Simulation summary

With HSE06 with spin–orbit coupling, we obtain for InAs0.9375P0.0625/In0.1875Ga0.8125As0.4375Sb0.5625 on InAs0.5P0.5(001) a conduction band discontinuity ΔE_c (positive if higher in In₀.₁₈₇₅Ga₀.₈₁₂₅As₀.₄₃₇₅Sb₀.₅₆₂₅) of 0.480 eV, a valence band discontinuity ΔE_v (positive if higher in InAs₀.₉₃₇₅P₀.₀₆₂₅) of -0.360 eV, a computed energy gap of InAs₀.₉₃₇₅P₀.₀₆₂₅ of 0.375 eV and a computed energy gap of In₀.₁₈₇₅Ga₀.₈₁₂₅As₀.₄₃₇₅Sb₀.₅₆₂₅ of 0.494 eV.